Calculations on Sn3GeSi8 [P1] with PBE (remark: doubtful: it includes the strain energy of another functional's geometry) yield an excess enthalpy over a mechanical mixture of C2/m GeSi₂ and C2/m SnSi₂ of 8.324 meV atom⁻¹. With MACE-MPA-0+D3(BJ) (machine-learned potential), we obtain for La₂YLuO₆ [P3m1] a lowest zone-center optical phonon frequency (negative if imaginary) of 55.70 cm-1. Calculations on the (112̄0) face of Hf₂CN [R3̄m] (film 6.4 angstroms in thickness) with r2SCAN yield a work function φ of 3.4 eV. With PBE+D3(BJ), we obtain for a 2D sheet of PAsO₄ [Pnma] (N = 2 layers) a mean nearest-neighbour distance of 1.594 Å, a thickness t measured between outermost atomic centres of 9.237 Å and a mean layer spacing of 4.148 Å.